{"formula": "cubic Ba₃SrSb₃", "sg": "No. 198", "xc": "r2SCAN+rVV10", "Ba 5p electron count per atom (filled states)": 6.0, "DOS-weighted average of E − EF over occupied Ba 5p states [eV]": -13.12, "Sb 5s electron count per atom (filled states)": 1.8, "DOS-weighted average of E − EF over occupied Sb 5s states [eV]": -7.73, "Sb 5p electron count per atom (filled states)": 4.8, "DOS-weighted average of E − EF over occupied Sb 5p states [eV]": -0.85}
{"formula": "La4Sn2N", "sg": "I4/mmm", "xc": "r²SCAN", "ρλ along the worst axis [×10⁻¹⁶ Ω m²]": 32.8}
{"formula": "monoclinic InCrBr₃", "sg": "No. 14", "xc": "HSE06", "highest Cr on-site moment magnitude within atom-centered spheres [μ_B]": 3.55}
{"formula": "monoclinic K₂Li₂HfSe₄", "sg": "No. 12", "xc": "HSE06", "calculated min. direct gap [eV]": 1.87, "calculated band gap with SOC [eV]": 1.78, "calculated smallest direct gap including spin–orbit coupling (SOC) [eV]": 1.78}
{"formula": "NaCeCuTe3", "sg": "Cmcm", "xc": "r2SCAN+rVV10 shifted to the HSE06 gap", "zero-frequency electronic refractive index": 3.15, "ε∞": 9.95, "index of refraction n for 589 nm light": 3.11, "birefringence in the long-wavelength limit": 0.405, "birefringence (λ = 589 nm)": 0.055, "direct absorption edge (α = 1 μm⁻¹) [eV]": 1.40}
{"formula": "Ni8RhS8", "sg": "Fm-3m", "xc": "r²SCAN", "total magnetic moment per atom [μB/atom]": 0.22}
{"formula": "alpha-ZnC₂O₄·2H₂O", "xc": "HSE06", "calculated min. direct gap [eV]": 5.10, "calculated band gap with SOC [eV]": 5.06}
{"formula": "triclinic Li₄CrVTe₂O₁₂", "sg": "No. 1", "xc": "r2SCAN shifted to the HSE06 gap", "calculated absorption threshold measured from the band-gap energy [eV]": 0.18, "direct absorption edge (α = 10 μm⁻¹) [eV]": 2.34, "coefficient of direct absorption for 589 nm light [per μm]": 1.2, "photovoltaic efficiency limit of a 0.5 μm film from direct optical transitions [%]": 18.1}
{"formula": "Zr3NiRhAuAl3", "sg": "P-6", "xc": "r²SCAN", "average volume per atom [Å³ per atom]": 17.2}
{"formula": "GeSbP", "sg": "Pm", "xc": "HSE06", "calculated energy gap [eV]": 0.54}
{"formula": "TiIr5Ga4", "sg": "P4/mmm", "xc": "r²SCAN", "average volume per atom [Å³ per atom]": 14.1}
{"formula": "rhombohedral Rb₄HgPu₃S₈", "sg": "No. 166", "xc": "r2SCAN+rVV10", "density of states at the Fermi level with spin-orbit coupling [per eV per atom]": 0.74}
{"formula": "CsGaUI6", "sg": "P-31c", "xc": "r2SCAN+U", "distance between the nearest uranium and iodine atoms [Å]": 3.03, "distance between the nearest gallium and iodine atoms [Å]": 3.24, "distance between the nearest cesium and iodine atoms [Å]": 3.87}
{"formula": "triclinic Y₄MgCr₃O₁₂", "sg": "No. 2", "xc": "HSE06", "highest Cr on-site moment magnitude within atom-centered spheres [μ_B]": 2.42}
{"formula": "Mn6ZnP4", "sg": "P-6m2", "xc": "r²SCAN", "avg. Bader vol. (Mn) [Å3]": 10.8, "avg. Bader vol. (Zn) [Å3]": 13.0, "avg. Bader vol. (P) [Å3]": 17.4}
{"formula": "monoclinic Sr₂LaPuO₆", "sg": "No. 14", "xc": "r²SCAN", "spacing between the uppermost valence band and the next one of like spin [eV]": 0.00}
{"formula": "triclinic C₂₄H₃₄N₄NiS₄", "sg": "No. 2", "xc": "r2SCAN+rVV10 shifted to the HSE06 gap", "zero-frequency electronic refractive index": 1.75, "ε∞": 3.08, "index of refraction n for 589 nm light": 1.79, "birefringence in the long-wavelength limit": 0.178, "birefringence (λ = 589 nm)": 0.207, "Abbe coefficient": 26}
{"formula": "triclinic C₁₁H₁₀N₂O₅", "sg": "No. 2", "xc": "r²SCAN", "r2SCAN Eg w/o SOC [eV]": 2.54}
{"formula": "orthorhombic SrCu₄S₃", "sg": "No. 63", "xc": "r²SCAN", "ΔE_hull [meV per atom]": 32, "cohesive energy of the solid [eV atom⁻¹]": 4.03, "D_calc [g/cm3]": 5.33}
{"formula": "GaSbF6", "sg": "C2/m", "xc": "r²SCAN", "ΔE_hull [meV per atom]": 98, "cohesive energy of the solid [eV atom⁻¹]": 3.93, "D_calc [g/cm3]": 4.11, "heat of formation with spin-orbit effects included [eV atom⁻¹]": -2.586}
{"formula": "tetragonal Sc₃TaRu₄", "sg": "No. 139", "case": "99Ru Mössbauer resonance", "xc": "r²SCAN", "isomer shift (IS) at the Ru site relative to Ru metal [mm/s]": -0.08, "Mössbauer quadrupole coupling of ruthenium [mm/s]": -0.04, "principal component of the electric field gradient at the ruthenium site [×10²¹ V/m²]": -0.57, "asymmetry parameter of the electric field gradient at Ru": 0.39}
{"formula": "rhombohedral SrCa₂(PO₄)₂", "sg": "No. 166", "xc": "r2SCAN+SOC", "r²SCAN energy gap with spin-orbit interaction [eV]": 6.12}
{"formula": "cubic Ca₃GaN", "sg": "No. 221", "xc": "r²SCAN", "remark": "metallic, and in good metals electrons carry most of the heat", "B/G": 1.36, "speed of sound (longitudinal) [km/s]": 6.05, "sound velocity vT (shear mode) [km/s]": 3.69, "average elastic wave velocity vm [km/s]": 4.08, "Debye temperature [K]": 428, "κph,min [W/m·K]": 0.93}
{"formula": "irarsite (IrAsS)", "sg": "No. 198", "xc": "r²SCAN", "formation energy from the elements [eV atom⁻¹]": -0.70}